DFT results

crystal & symmetry & functional & volume [Å³ per atom] \\
\hline
hexagonal GeSb$_{2}$Te$_{4}$ & #166 & LDA & 29 \\